{"compound": "orthorhombic Ni2CuSn(100) surface", "space_group": "Ama2, orthorhombic", "system": "8.5 Å film", "method": "PBE", "DOS within ~0.2 eV of EF [states/eV per atom]": 0.656}
{"compound": "monoclinic AgCuAl(100) surface", "space_group": "C2/m, monoclinic", "system": "19.7 Å film", "method": "PBEsol", "DOS within ~0.2 eV of EF [states/eV per atom]": 0.308}
{"compound": "hexagonal ZrN (zirconium nitride)", "space_group": "P6_3/mmc, hexagonal", "system": "(10-10) face, 5.5 Å film", "method": "WC", "DOS within ~0.2 eV of EF [states/eV per atom]": 0.379}
{"compound": "trigonal MnCu2(0001) surface", "space_group": "P-3m1, trigonal", "system": "18.7 Å film", "method": "PBE", "remark": "doubtful", "DOS within ~0.2 eV of EF [states/eV per atom]": 1.222}